DFT results

1. Mo2SeTe7W2 (space group P3m1), uniaxially strained by +1% along [1-100]: r2SCAN+rVV10 harmonic mean of the directional hole effective masses 1.387 mₑ, ΔE vs. the undeformed cell 0.975 meV/atom, σ (uniaxial, tension positive) 1.283 GPa
2. BiLa6O6Sb (space group Cm): PBEsol harmonic mean of the directional hole effective masses 0.303 mₑ
3. Al2S3 (space group I41md): WC harmonic mean of the directional hole effective masses 0.830 mₑ
4. HfS5SeSn2 (space group Cm), under an applied pressure of 1.5 GPa: rev-vdW-DF2 harmonic mean of the directional hole effective masses 0.504 mₑ
5. Rb3AsS4 (space group I-43m): PBEsol harmonic mean of the directional hole effective masses 1.808 mₑ, c11 36.31 GPa, c12 5.17 GPa, c44 -4.66 GPa
6. ClF6K (space group R-3m): HSE06 (remark: doubtful) harmonic mean of the directional hole effective masses 4.572 mₑ
7. BiCu2ScSe4 (space group Amm2): PBEsol (remark: doubtful: the gap is so narrow that the bands may be inverted) harmonic mean of the directional hole effective masses 0.582 mₑ
8. Ga2N7Sc3Y2 (space group R3m), under an applied pressure of 3 GPa: r2SCAN harmonic mean of the directional hole effective masses 0.602 mₑ
9. C5N4 (space group R3c), under an applied pressure of 3 GPa: r2SCAN+D3(BJ) (remark: doubtful) harmonic mean of the directional hole effective masses 2.376 mₑ
10. IIn2LiS3 (space group Cm), using the LiIn2Se3I cell parameters: r2SCAN (remark: doubtful) harmonic mean of the directional hole effective masses 1.161 mₑ
11. BiCa4ClSe2 (space group I4/mmm): r2SCAN (remark: doubtful) harmonic mean of the directional hole effective masses 0.439 mₑ
12. C4O2Se4 (space group P2_1/c), -0.75% (010) biaxial strain: r2SCAN+D3(BJ) harmonic mean of the directional hole effective masses 2.961 mₑ, ΔE vs. the undeformed cell 0.311 meV/atom, mean in-plane stress (negative in compression) -0.370 GPa
13. Cl3I (space group P-1): rev-vdW-DF2 harmonic mean of the directional hole effective masses 2.075 mₑ
14. Ag2Cl6LiSb (space group R3): SCAN (remark: doubtful) harmonic mean of the directional hole effective masses 2.304 mₑ
15. FeGa2 (space group Fddd): r2SCAN harmonic mean of the directional hole effective masses 0.240 mₑ
16. AlN, [1-100]–[11-20] shear strain: +3%: HSE06 (remark: doubtful: the result may have an error that comes from the set-up or the analysis) harmonic mean of the directional hole effective masses 0.684 mₑ
17. In2GaAlO6 (space group Cm), -0.5% biaxial strain in the (010) plane: mBJ (remark: doubtful) harmonic mean of the directional hole effective masses 2.391 mₑ
18. CaO8Se2Tl2 (space group R-3m), using the SrTl2Se2O8 cell parameters: PBEsol (remark: doubtful) harmonic mean of the directional hole effective masses 1.874 mₑ
19. Mg2O6SbY (space group R3): LAK (remark: doubtful) harmonic mean of the directional hole effective masses 3.960 mₑ
20. orthorhombic perovskite KNbO3, under an applied pressure of 7.5 GPa: HSE06 (remark: doubtful) harmonic mean of the directional hole effective masses 1.389 mₑ
21. delafossite CuLaO2, -1.6% (10-10) biaxial strain: PBEsol (remark: doubtful) harmonic mean of the directional hole effective masses 1.887 mₑ
22. F12MnPbTl4 (space group R-3m), under an applied pressure of 6 GPa: LAK harmonic mean of the directional hole effective masses 1.649 mₑ, largest atomic spin magnetic moment 2.782 Bohr magnetons
23. C17H22B10 (space group P-1): rVV10 (remark: doubtful) harmonic mean of the directional hole effective masses 4.850 mₑ
24. fcc Ar: LDA (remark: doubtful) harmonic mean of the directional hole effective masses 3.281 mₑ
25. LaNa2SSbTe3 (space group Pm): PBEsol harmonic mean of the directional hole effective masses 0.460 mₑ
26. STe2Zn3 (space group P3m1), uniaxially strained by +1% along [1-100]: r2SCAN harmonic mean of the directional hole effective masses 0.320 mₑ
27. wurtzite ZnSe (space group P63mc), -0.75% uniaxial strain along [1-100]: optB88-vdW harmonic mean of the directional hole effective masses 0.254 mₑ, ΔE vs. the undeformed cell 0.270 meV/atom, σ (uniaxial, tension positive) -0.534 GPa; vs experimental value: unstrained ZnSe (zincblende, F-43m): hole mass = 0.6 m_e
28. ordered Hg0.25Zn0.75S (space group P3m1), -2% (0001) biaxial strain: PBEsol harmonic mean of the directional hole effective masses 0.400 mₑ, ΔE vs. the undeformed cell 6.720 meV/atom, mean in-plane stress (negative in compression) -2.663 GPa
29. α-F2Kr, under an applied pressure of 0.5 GPa: r2SCAN+D3(BJ) (remark: doubtful) harmonic mean of the directional hole effective masses 2.901 mₑ
30. C6H4Br2O2Se (space group Pc), under an applied pressure of 1 GPa: rVV10 (remark: doubtful) harmonic mean of the directional hole effective masses 4.177 mₑ
31. GeSi5 (space group P-3m1), uniaxially strained by +1% along [0001]: r2SCAN harmonic mean of the directional hole effective masses 0.201 mₑ, ΔE vs. the undeformed cell 1.179 meV/atom, σ (uniaxial, tension positive) 1.863 GPa
32. MgHg2Pb2Se5 (space group I-4m2): r2SCAN harmonic mean of the directional hole effective masses 0.829 mₑ